Within TASK, a near-interface O_i at the Al0.25Ga0.75N(0001)/Al2O3 interface (3.8 Å from interface 1 into the amorphous Al2O3, Ga-polar (0001) Al0.25Ga0.75N/Al2O3, 2 Al + 1 O neighbours in charge state 0, 3 Al in charge state -2) (remark: one site in one model; shallow levels aren't counted) is found to have a stable charge with the Fermi level at the VBM of Al0.25Ga0.75N of 0.00 e and a stable charge with the Fermi level at the CBM of Al0.25Ga0.75N of -2 e.